First-principles data

AlScY2N4 (R3m)
functional: MACE-MPA-0 (machine-learned potential)
stiffness matrix element C44: 110.1 GPa